Calculated properties

Formula	Space group	Theory	DOS near E<sub>F</sub> (about ±0.2 eV) [states/eV per atom]
Hf2CuZnSi4	P-4m2	PBE	0.146